Crystal  Case  Theory  Result
product complex of the gas-phase ligand exchange WH2Cp2 + TiCl4 → WHCp2Cl + TiHCl3  spin multiplicity 1  ωB97X-D3(BJ)  length of the W–H bond that is cleaved in the reaction 3.13 Å; Mayer bond order (MBO) of the W–H bond cleaved during the reaction 0.04; length of the Ti–Cl bond that is cleaved in the reaction 2.48 Å; Mayer bond order (MBO) of the Ti–Cl bond cleaved during the reaction 0.56; separation of the tungsten and chlorine atoms between which the reaction forms a bond 2.46 Å; Mayer bond index of the W-Cl bond that the reaction creates 0.63
gas-phase reaction WHBr₄ + H₂ → WH₂Br₃ + HBr  -  ωB97X-D3(BJ)  r_W–H (new bond in product 1) 1.66 Å; Mayer bond index for the W-H bond formed in the first product 0.92; Hirshfeld charge of W in the first product 0.35 e; length of the newly formed H–Br bond in the second product 1.42 Å; Mayer bond order (MBO) of the newly formed H–Br bond in the second product 0.99
gaseous WHEt5  name: pentaethylhydridotungsten  ωB97X-D3(BJ)  center–ligand internuclear distance R(W–H) 1.683 Å; min. W-C distance (centre to ligand) 2.123 Å; longest W–C distance from the central atom to a ligand 2.172 Å; min ∠C-W-C 78 degrees; θ_max(C–W–C) 143 degrees; smallest C–W–H valence angle 69 degrees